First-principles data

TiNbCo4 [No. 216] by DFT (PBEsol) -> cell parameter a 6.590 Å, calculated density 8.740 g/cm3, average nearest-neighbour interatomic distance 2.455 Å, shortest Co–neighbor distance in the first coordination shell 2.317 Å, distance from Co to its farthest first-shell neighbor 2.342 Å